Calculated properties

[PET-MAD-S 1.6 (machine-learned potential)] MgGeAs2 (Pna21, No. 33): atomic volume = 24.9 Å³ per atom
[AM05] ordered Mg0.5Cd0.5Te (P-4m2, No. 115), -1.2% biaxial strain parallel to (001): atomic volume = 34.0 Å³ per atom